Calculated properties

Ca2Rh4GeAs3 [P-4m2] by DFT-r2SCAN -> Ca 3d PDOS at E_F (states/eV/Ca atom) 0.26, Rh 4d PDOS at E_F (states/eV/Rh atom) 0.47, Ge 4s PDOS at E_F (states/eV/Ge atom) 0.042, Ge 4p PDOS at E_F (states/eV/Ge atom) 0.35, As 4s PDOS at E_F (states/eV/As atom) 0.020, As 4p PDOS at E_F (states/eV/As atom) 0.30
pyrite-type rhodium(IV) oxide by DFT-r2SCAN -> imaginary part of the interband dielectric function at 0.5 eV 28, imaginary part of the interband dielectric function at 0.75 eV 16, imaginary part of the interband dielectric function at 1 eV 17, imaginary part of the interband dielectric function at 1.25 eV 16, imaginary part of the interband dielectric function at 1.5 eV 10, imaginary part of the interband dielectric function at 2 eV 5.9